DFT results

[PBEsol] fully lithiated graphite (LiC6), (10-10) slab, 7.5 Å thick layer: near-Fermi-level density of states (DOS, window half-width ≈ 0.2 eV) = 0.319 states/eV per atom
[r²SCAN+D3(BJ)] Ge1 Si3 (space group R-3m), neutral Si on the Ge site (Si_{Ge}), 32-atom supercell: near-Fermi-level density of states (DOS, window half-width ≈ 0.4 eV) = 0.440 states/eV per atom
[PBE] copper indium oxide (space group P3m1): a-axis lattice constant = 3.482 Å, length of lattice vector c = 5.492 Å, mass density = 6.057 g/cm^3, average nearest-neighbor distance ⟨dNN⟩ = 2.089 Å, closest atom–atom distance = 2.038 Å
[r2SCAN] orthorhombic PtSi (space group Pnma), (010) surface, 5.4 Å film: work function Φ = 4.9 eV [expt.: PtSi (Pnma): work function 4.97 eV]
[PBEsol] NiAs-type NiBi (space group P63/mmc): a-axis lattice constant = 4.105 Å, length of lattice vector c = 5.168 Å, mass density = 11.79 g/cm^3, average nearest-neighbor distance ⟨dNN⟩ = 2.642 Å, closest atom–atom distance = 2.584 Å [expt.: a = 4.072, c = 5.345 Å (NiAs type)]
[PBE] Ti2TaPd3SiGe2 (space group Pm) (remark: doubtful: it includes the strain energy of another functional's geometry): ΔHf = -0.6 eV atom⁻¹
[PBE] Co2Si-type dinickel germanide: near-Fermi-level density of states (DOS, window half-width ≈ 0.4 eV) = 0.492 states/eV per atom
[LDA] Ag3 Cu5 (space group I4/mmm): near-Fermi-level density of states (DOS, window half-width ≈ 0.4 eV) = 0.296 states/eV per atom